Calculated properties

According to r²SCAN, MgZrRu4 (space group F-43m) (+1% biaxial strain in the (001) plane) has a cell volume per atom of 16.1 Å³/atom.
According to r²SCAN, Ga3Ru2Y (space group No. 191) has a ρ_0λ along c of 10.14 10⁻¹⁶ Ω m².
At the r2SCAN+D3(BJ) level, Bi4As2S3 (space group No. 164) (remark: without LO-TO splitting) shows a highest Γ-point phonon frequency of 247 cm^-1.
According to r2SCAN+D3(BJ)-ATM, TaGe (space group P-6m2) has a ΔH_f of -0.14 eV/atom.